First-principles data

Task: estimate the r2SCAN+rVV10 result for Sc4Se3SCl4 [Fmm2, #42].
Answer: mixing energy relative to ScSCl and ScSeCl in the Pmmn structure 3.563 meV atom⁻¹